Simulation summary

AlAs2B2P (Imm2), +2% uniaxial strain parallel to [010]; HSE; theoretical E_g (direct): 1.952 eV
Ag2NiO4Pt (P2/m), +1.5% uniaxial strain parallel to [010]; LDA (remark: doubtful: the gap is so narrow that the bands may be crossed or inverted); theoretical E_g (direct): 0.429 eV